Computed values

formula  space group  system  functional  remark  result
α-tin monoxide  #129  (001) biaxial strain, ε = -1.2%  optB88-vdW  -  E_strained − E_unstrained 2.625 meV/atom; mean in-plane normal stress in the tension-positive convention -1.842 GPa
hexagonal potassium silver sulfide K5AgS3  #189  (0001) biaxial strain, ε = +0.5%  DFT-PBE  -  E_strained − E_unstrained -0.021 meV/atom; mean in-plane normal stress in the tension-positive convention 0.273 GPa
VSe2 (vanadium diselenide)  -  nanosheet, strained +1.5% along both in-plane axes  MACE-MPA-0 (machine-learned potential)  not the ground state  E_strained − E_unstrained 3.431 meV/atom; avg. in-plane σ_2D (tension > 0) 1.098 N/m
Ba3MgNb2O9  P-3m1  -3.6% uniaxial strain along [0001], other dimensions held  SevenNet-l3i5 (machine-learned potential)  -  E_strained − E_unstrained 14.75 meV/atom; uniaxial normal stress (compression negative) -9.554 GPa